Computed values

| crystal | symmetry | system | functional | remark | result |
|---|---|---|---|---|---|
| diamond cubic Si | Fd3̄m | tellurium–aluminum defect pair (Te_Si–Al_Si), lowest formation energy configuration for each q | HSE06 | - | transition level above valence band (+1/0) 1.06 eV; pressure coefficient of the transition level's height above the valence band (+1/0) -10 meV/GPa; pressure coefficient of the transition level's depth below the conduction band (+1/0) -8 meV/GPa |
| rhombohedral Bi₂Te₃ | R3̄m | oxygen interstitial defect (Oᵢ) | DD-RSH-CAM | a lower state may be missing; spin-orbit coupling matters here, and is left out; a charge may not be stable; this method missed its lab check | transition level above valence band (0/-2) 0.44 eV; transition level below conduction band (0/-2) 0.25 eV |
| zinc-blende GaAs | F-43m | C on As's site next to a vacancy of As, net spin 0 μB at charge 0 and 1 μB at charge -1, in a metastable form at charge 0 | r²SCAN | one charge is never the lowest (negative U); this method missed its lab check | transition level above valence band (0/-1) 0.84 eV; transition level below conduction band (0/-1) 0.12 eV |
| hexagonal La2O3 | P-3m1 | Ni on La's site, net spin 5 μB at charge +2 and 4 μB at charge +1 | HISS | the same atoms are lower as another defect; the spin is unsure; the host itself traps this carrier about as well; this method missed its lab check | transition level above valence band (+2/+1) 1.14 eV; transition level below conduction band (+2/+1) 4.75 eV |
| monoclinic ZrO2 | P21/c | N on O's site, on the O site with 3 Zr neighbours at a mean 2.09 Å, net spin 0 μB at charge +3 and 1 μB at charge +2, in a metastable form at charge +3 | HSE06 | one charge is never the lowest (negative U); a lower electronic state was found; the host itself traps this carrier about as well | transition level above valence band (+3/+2) 0.69 eV; transition level below conduction band (+3/+2) 4.60 eV |
| cubic diamond (C) | - | germanium–aluminum defect pair (Ge_C–Al_C), lowest formation energy configuration for each q | HSE06 | the pair may not be bound | transition level above valence band (0/-1) 3.13 eV; pressure coefficient of the transition level's height above the valence band (0/-1) 10 meV/GPa; pressure coefficient of the transition level's depth below the conduction band (0/-1) -4 meV/GPa |
| alpha-Al₂O₃ | - | lithium on the aluminum site (Li_Al), spin state with total moment 1 μB for defect charge +1 and 0 μB for defect charge 0 | DD-r2SCAN | - | transition level above valence band (+1/0) 1.85 eV; transition level below conduction band (+1/0) 8.30 eV |
| zinc blende ZnTe | - | zinc vacancy (V_Zn), lowest formation energy configuration for each q | HSE06 | the spin is unsure; not checked against measurements | transition level above valence band (0/-1) 0.38 eV; pressure coefficient of the transition level's height above the valence band (0/-1) -107 meV/GPa; pressure coefficient of the transition level's depth below the conduction band (0/-1) 216 meV/GPa |